First-principles data

BP (F-43m) with Si on 1.56% of the P sites (6.7×10²⁰ cm⁻³), periodic array of neutral dopants, at the undoped r2SCAN lattice, no spin-orbit coupling by LAK on r2SCAN geometries (remark: the same calculation in HSE06 missed its lab check) -> calculated hole-induced band gap change in the pristine host (jellium model, equal carrier density) 0.010 eV, Drude effective mass of the pure host with as many valence-band holes on a homogeneous negative background 0.399 mₑ, unscreened ħω_p (undoped host, same hole concentration in jellium) 1.52 eV
bixbyite In2O3 [Ia-3], Ga on In's site next to a vacancy of In, on the In site with 6 O neighbours at a mean 2.19 Å and the In site with 6 O neighbours at a mean 2.19 Å, net spin 1 μB at charge -2 and 0 μB at charge -3, in a metastable form at charge -3 by HSE06 + one-dimensional multiphonon theory (remark: one charge is never the lowest (negative U); the carrier changes its orbital on the way; the host also self-traps holes; from an extrapolated curve; other routes probably dominate; such values missed their lab check badly, and real capture can be far faster) -> hole capture cross section by direct multiphonon emission at 300 K for the defect in charge state -3 8.8e-16 cm², hole capture cross section by direct multiphonon emission at 150 K for the defect in charge state -3 3.1e-16 cm², hole capture cross section by direct multiphonon emission at 450 K for the defect in charge state -3 2.3e-15 cm², C$_p$ (300 K, direct multiphonon capture, defect charge q = -3 before capture) 4.6e-09 cm³/s, E$_a$ of the hole-capture cross-section σ$_p$(T) around 300 K (initial charge state q = -3) 0.06 eV
hexagonal tantalum nitride [P$\bar{6}$m2, no. 187], Sc$_{Ta}$ center, chemical-potential range limited by precipitation of the pure elements or by vacancies forming spontaneously, without other compounds as competing phases by PBEsol on r2SCAN geometries (remark: not checked against measurements) -> defect formation energy of dissolved Sc, Ta-rich chemical potentials, bulk Sc reference -0.09 eV, defect formation energy of dissolved Sc, N-rich chemical potentials, bulk Sc reference -2.76 eV
α-cristobalite SiO$_2$(101) slab with single (Q3) silanols at a coverage of 4.9 nm⁻², surface O atom (bonded to Si, and to Si of the adsorbate; 0.3 Å below the adsorbate-free surface's top heavy atom) beside the adsorbed product of the step O-SiH3* + H2O2 → O-SiH2(OOH)* + H2 (earlier: SiH3(NiPr2) binds at O-H and loses NiPr2 as HNiPr2), coverage = 0.61/nm2 by r2SCAN on r2SCAN+rVV10 geometries (remark: the product may have lower forms) -> net Bader charge of the oxygen atom in the ground state -1.64 e, Q$_{Bader}$ of O (final state, incl. core-hole charge) -0.91 e